* magnesium zinc cadmium telluride (MgZnCd5Te7) (Cm, #8): DFT-HSE06 (remark: doubtful: it includes the strain energy of another functional's geometry) mixing energy relative to Mg2Cd5Te7 and Zn2Cd5Te7 in the Imm2 structure 0.771 meV atom⁻¹